{"compound": "tetragonal V3As2", "space_group": "P4/m, no. 83", "system": "(100) slab, top layer As, then V (out of VAs) and V and, on the other side, top layer As (out of VAs), then V, V, As, 2 V, As, V, V, As, VAs and V", "method": "r²SCAN", "averaged surface energy E_surf [J/m2]": 1.41, "mean tensile surface stress averaged over in-plane directions [N/m]": 1.2}
{"compound": "orthorhombic CsCuBr3", "space_group": "C2221, no. 20", "system": "(110) slab, top layer Cs, then Br", "method": "r2SCAN+rVV10", "directionally averaged tensile surface stress [N/m]": 0.1}
{"compound": "cubic V6MnGa", "space_group": "Pm-3, no. 200", "system": "(111) slab, top layer 3 V, then Mn", "method": "r²SCAN", "electron work function [eV]": 3.7}
{"compound": "hexagonal NaLi2Ru6O12", "space_group": "P-6, no. 174", "system": "(11-20) slab, top layer Li (out of NaLi2), then O and, on the other side, top layer NaLi (out of NaLi2), then O", "method": "r²SCAN", "averaged surface energy E_surf [J/m2]": 1.38, "mean tensile surface stress averaged over in-plane directions [N/m]": 0.1}
{"compound": "tetragonal Mg2SnSiAs4", "space_group": "I-4, no. 82", "system": "carbon on the arsenic site (CAs), growth conditions giving the lowest defect formation energy", "method": "r2SCAN+rVV10 with HSE06 band edges", "remark": "further charges may be stable", "formation energy (EF = Eg/2) [eV]": 2.65}
{"compound": "cubic La3Cu3Sb4", "space_group": "I-43d, no. 220", "system": "electron self-trapping", "method": "r²SCAN", "remark": "no self-trapped carrier was found", "polaron self-trapping energy [eV]": 0.00}
{"compound": "monoclinic C6H15NO8", "space_group": "P21, no. 4", "system": "(100) slab, top layer H (out of HO), then H, O (out of HO) and H, from the bulk band edges", "method": "r2SCAN+rVV10", "IP [eV]": 6.6}
{"compound": "triclinic ordered Ga0.5Al1.5O3", "space_group": "P-1, no. 2", "system": "(101) slab, top layer GaAl, then 2 O, from the bulk band edges", "method": "HSE06", "IP [eV]": 9.1}